Calculated properties

cubic Mo3Si (#223), In diffusion by exchange with a vacancy, substitutional on the Mo site, paired with V_Mo
functional: r²SCAN
remark: this method missed its lab check; an upper bound
activation energy of diffusion at a fixed vacancy concentration: 1.91 eV

hexagonal TiB2 (#191), Re diffusion by exchange with a vacancy, substitutional on the Ti site, paired with V_Ti
functional: RPBE on r2SCAN geometries
remark: the same calculation in r2SCAN missed its lab check; may not be converged with the cell's size
activation energy of diffusion at a fixed vacancy concentration: 5.97 eV